With DFT-r2SCAN, we obtain for K2TlIn3Br6 (C2) a density of 4.192 g/cm3, a mean distance to the closest neighbouring atom of 3.296 angstrom, a cell length a of 8.107 angstrom, a b lattice parameter of 14.14 angstrom, a unit-cell parameter c of 8.107 angstrom and an angle between the a and c axes of the conventional cell of 109.4 °. With DFT-r2SCAN, we obtain for NiSnGe (F-43m) a density of 7.818 g/cm3, a mean distance to the closest neighbouring atom of 2.584 angstrom, a cell length a of 5.967 angstrom and an average of the 4 shortest interatomic distances from the Sn site of 2.584 angstrom. Experiment gives CaF2 (Fm-3m) a density of 3.18 g/cm³ (natural). With DFT-r2SCAN, we obtain for calcium fluoride (P4_2/mnm) a density of 2.707 g/cm3, a mean distance to the closest neighbouring atom of 2.252 angstrom, a cell length a of 5.176 angstrom, a unit-cell parameter c of 3.575 angstrom and a minimum distance from Ca to any other atom of 2.252 angstrom. Calculations on TiIrAl4 (Cmmm) with DFT-r2SCAN yield a density of 5.248 g/cm3, a mean distance to the closest neighbouring atom of 2.617 angstrom, a cell length a of 5.409 angstrom, a b lattice parameter of 9.143 angstrom, a unit-cell parameter c of 4.454 angstrom and an average of the 10 shortest interatomic distances from the Ir site of 2.640 angstrom. With DFT-r2SCAN, we obtain for In2BiSb (P-4m2) a density of 6.308 g/cm3, a mean distance to the closest neighbouring atom of 2.870 angstrom, an average distance between Sb and its 4 nearest neighbours of 2.857 angstrom and an average distance between Bi and its 4 nearest neighbours of 2.908 angstrom. With r2SCAN+D3(BJ), we obtain for Re3S5Te (Cm) a density of 8.288 g/cm3, a mean distance to the closest neighbouring atom of 2.412 angstrom, a cell length a of 5.559 angstrom, a b lattice parameter of 9.629 angstrom, a unit-cell parameter c of 6.561 angstrom and an angle between the a and c axes of the conventional cell of 105.0 °. Calculations on Sc4SiSeS2 (P2/m) with DFT-r2SCAN yield a density of 3.809 g/cm3, a mean distance to the closest neighbouring atom of 2.641 angstrom, a cell length a of 6.534 angstrom, a b lattice parameter of 3.763 angstrom, a unit-cell parameter c of 6.592 angstrom and an angle between the a and c axes of the conventional cell of 109.3 °. In experiments on unstrained CeO2 (cubic, Fm-3m), the density is 7.13 g/cm³ (polycrystal, 294 K). With DFT-r2SCAN, we obtain for fluorite ceria (+2.4% axial strain in the [110] direction) a density of 7.065 g/cm3, a mean distance to the closest neighbouring atom of 2.333 angstrom, a shortest Ce–neighbor distance in the first coordination shell of 2.333 angstrom, a longest Ce–neighbour distance in the first coordination sphere of 2.387 angstrom and a strain averaged over the two transverse directions of -0.790 %.